Simulation summary

RPBE//rev-vdW-DF2 gives Ru(CH2C(CH)CH2)/Ru(10-11) (remark: the same calculation in rev-vdW-DF2 missed its lab check) a formation energy with Ru(s), CH4(g) and H2(g) as reference states of 4.86 eV.